crystal & space group & theory & electron DP constant [eV] \\
\hline
MgAs$_2$Te$_2$Se$_2$ & R-3m, #166 & strained cells' levels (r2SCAN, without spin-orbit coupling) & 3.7 \\